Calculated properties

At the DFT-r2SCAN level, MnAl12 (Im-3) shows a lattice constant a of 7.408 Å. As measured, MnAl12 (Im-3) has a = 7.5 Å (1/0 cubic approximant).
At the PBE+D3(BJ) level, HfSnS4 (C2/m) shows a mean spacing of the layers of 5.800 Å.
At the DFT-r2SCAN level, the Vac_Th^0 defect in orthorhombic ThTiB4 (Cmmm) (24-atom supercell) shows a density of states within about 0.4 eV of the Fermi level of 0.331 states/eV per atom.
At the DFT-PBEsol level, the (10-10) facet of NiAs-type SnCu (P63/mmc) (14.3 Å thick) shows a surface energy of 0.96 J/m².